Simulation summary

DFT-LDA gives Ga4TeSe2S in P3m1 a theoretical band gap of 0.17 eV.
DFT-LDA gives WCu in Cmme (on the lattice of WAg) a theoretical band gap of 0.00 eV.